Calculated properties

Task: estimate the DFT-r2SCAN result for Ag-doped Σ3 (111)[1-10] symmetric tilt grain boundary of fcc Cu (one solute atom per 0.66 nm²) (remark: this method missed its lab check).
Answer: segregation energy at the preferred site with respect to the substitutional position in bulk Cu (negative = exothermic) 0.00 eV